DFT results

[r2SCAN] (0001) hexagonal VPt₃ surface [#194], 4.5 Å thick layer: magnetic moment = 0.34 μB/atom
[HSE06] ScTiGe₄, (010)-cut slab, thickness ≈ 9 Å, indices referred to the ordered cell, La substituted for the outermost Sc: density of states within about 0.2 eV of the Fermi level = 0.384 states/eV per atom, spin polarisation near the Fermi level = -10.79 %, largest spin moment on one atom = 0.544 μB
[r2SCAN] orthorhombic V₂GaSi₃ [#43]: volume = 15.1 Å³/atom
[HSE06] HgZn2Te3 [Imm2], (010) surface, 19.7 Å film: calculated band gap = 1.59 eV